chalcopyrite copper indium telluride was studied in LDA, where its elastic constant C33 equals 74.2 GPa, its elastic constant C44 equals 30.9 GPa and its elastic constant C66 equals 31.6 GPa.